First-principles data

According to r²SCAN+rVV10, barium thorium sulfide (BaTh2S5) (P21/c, No. 14) has an elastic constant C44 of 34.8 GPa, an elastic constant C55 of 38.5 GPa, an elastic constant C66 of 44.2 GPa, an elastic constant C15 of 0.8 GPa, an elastic constant C25 of 1.4 GPa and an elastic constant C35 of 1.8 GPa.
According to r²SCAN, cesium calcium copper hydride (CsCaCuH4) (P21/m, No. 11) has an elastic constant C44 of 11.0 GPa, an elastic constant C55 of 7.3 GPa, an elastic constant C66 of 17.2 GPa, an elastic constant C15 of -3.8 GPa, an elastic constant C25 of 2.1 GPa and an elastic constant C35 of -6.1 GPa.
According to r²SCAN, calcium rhodium silicide (CaRh3Si2) (Imma, No. 74) has an elastic constant C11 of 339 GPa, an elastic constant C12 of 106 GPa, an elastic constant C13 of 120 GPa, an elastic constant C22 of 273 GPa, an elastic constant C23 of 83.9 GPa and an elastic constant C33 of 273 GPa.
At the r²SCAN level, Ti2Ni2Cu2GaAl (P-4m2) shows an elastic constant C11 of 285 GPa, an elastic constant C12 of 67.7 GPa, an elastic constant C13 of 148 GPa, an elastic constant C33 of 205 GPa, an elastic constant C44 of 109 GPa and an elastic constant C66 of 29.0 GPa.
According to r²SCAN, ScHfSb (P4/nmm) has an elastic constant C11 of 120 GPa, an elastic constant C12 of 76.1 GPa, an elastic constant C13 of 71.0 GPa, an elastic constant C33 of 177 GPa, an elastic constant C44 of 39.4 GPa and an elastic constant C66 of 76.6 GPa.
According to r²SCAN, strontium palladium platinum boride (SrPdPt3B) (P6/mmm, No. 191) has an elastic constant C11 of 246 GPa, an elastic constant C12 of 113 GPa, an elastic constant C13 of 108 GPa, an elastic constant C33 of 275 GPa and an elastic constant C44 of 46.5 GPa.
At the r²SCAN level, vanadium aluminum carbide MAX phase shows an elastic constant C11 of 354 GPa, an elastic constant C12 of 87.6 GPa, an elastic constant C13 of 111 GPa, an elastic constant C33 of 347 GPa and an elastic constant C44 of 158 GPa.
According to r²SCAN, intermetallic Ti6Pd5Pt (Immm, No. 71) has an elastic constant C44 of 84.8 GPa, an elastic constant C55 of 110 GPa and an elastic constant C66 of 84.5 GPa.
According to r²SCAN, ScRhPdSn (F-43m) has an elastic constant C11 of 177 GPa, an elastic constant C12 of 142 GPa and an elastic constant C44 of 70.2 GPa.
At the r²SCAN level, gadolinium aluminum oxide (Gd4Al4O11) (P1, No. 1) shows an elastic constant C45 of 11.5 GPa, an elastic constant C46 of -0.6 GPa and an elastic constant C56 of 2.0 GPa.
According to r²SCAN+rVV10, C6H14Cl3N2NaO8 (P-1) has an elastic constant C45 of 0.0 GPa, an elastic constant C46 of -0.7 GPa and an elastic constant C56 of -0.5 GPa.
At the r²SCAN level, intermetallic V6MnRh (Amm2, No. 38) shows an elastic constant C11 of 258 GPa, an elastic constant C12 of 72.5 GPa, an elastic constant C13 of 146 GPa, an elastic constant C22 of 312 GPa, an elastic constant C23 of 68.7 GPa and an elastic constant C33 of 263 GPa.
At the r²SCAN+U level, post-perovskite NaCoF3 shows an elastic constant C11 of 146 GPa, an elastic constant C12 of 43.6 GPa, an elastic constant C13 of 35.5 GPa, an elastic constant C22 of 90.9 GPa, an elastic constant C23 of 56.0 GPa and an elastic constant C33 of 145 GPa.
According to r²SCAN+rVV10, Bi2S6O21 (P-1, No. 2) has an elastic constant C44 of 28.1 GPa, an elastic constant C55 of 20.4 GPa, an elastic constant C66 of 19.0 GPa, an elastic constant C14 of 2.3 GPa, an elastic constant C15 of -6.7 GPa and an elastic constant C16 of 6.2 GPa.
At the r²SCAN level, intermetallic Sc2AgIn (Fm-3m, No. 225) shows an elastic constant C11 of 113 GPa, an elastic constant C12 of 65.5 GPa and an elastic constant C44 of 56.3 GPa.
According to r²SCAN, intermetallic Cr3Pd12Cu (P4/mmm, No. 123) has an elastic constant C11 of 213 GPa, an elastic constant C12 of 148 GPa, an elastic constant C13 of 150 GPa, an elastic constant C33 of 210 GPa, an elastic constant C44 of 82.2 GPa and an elastic constant C66 of 75.5 GPa.
According to r²SCAN, intermetallic Mn3Co5 (Cmmm, No. 65) has an elastic constant C44 of 84.6 GPa, an elastic constant C55 of 145 GPa and an elastic constant C66 of 142 GPa.
According to r²SCAN, intermetallic CaScAu2 (P4/mmm, No. 123) has an elastic constant C11 of 109 GPa, an elastic constant C12 of 64.7 GPa, an elastic constant C13 of 57.6 GPa, an elastic constant C33 of 119 GPa, an elastic constant C44 of 27.8 GPa and an elastic constant C66 of 35.4 GPa.
According to r²SCAN, ordered Zr0.5Ti0.5O2 (P2/c, No. 13) has an elastic constant C44 of 75.8 GPa, an elastic constant C55 of 83.1 GPa, an elastic constant C66 of 81.3 GPa, an elastic constant C15 of 18.9 GPa, an elastic constant C25 of -33.4 GPa and an elastic constant C35 of 1.5 GPa.
At the r²SCAN+rVV10 level, tantalum iridium selenide (TaIrSe4) (Cm, No. 8) shows an elastic constant C44 of 47.8 GPa, an elastic constant C55 of 10.7 GPa, an elastic constant C66 of 20.8 GPa, an elastic constant C15 of 3.5 GPa, an elastic constant C25 of -5.3 GPa and an elastic constant C35 of -33.9 GPa.
According to r²SCAN, intermetallic MnPd8Al2 (C2/m, No. 12) has an elastic constant C46 of 15.6 GPa.
At the r²SCAN level, calcium ruthenium gold nitride (Ca2RuAuN) (P4/mmm, No. 123) shows an elastic constant C11 of 134 GPa, an elastic constant C12 of 23.8 GPa, an elastic constant C13 of 49.7 GPa, an elastic constant C33 of 399 GPa, an elastic constant C44 of 31.7 GPa and an elastic constant C66 of 19.9 GPa.
According to r²SCAN, CaMg3Zn3 (P63/m) has an elastic constant C11 of 45.6 GPa, an elastic constant C12 of 30.2 GPa, an elastic constant C13 of 37.6 GPa, an elastic constant C33 of 99.1 GPa and an elastic constant C44 of 27.6 GPa.
At the r²SCAN level, La2HfPt3Ge4 (P-4m2) shows an elastic constant C11 of 178 GPa, an elastic constant C12 of 85.9 GPa, an elastic constant C13 of 99.1 GPa, an elastic constant C33 of 180 GPa and an elastic constant C66 of 38.1 GPa.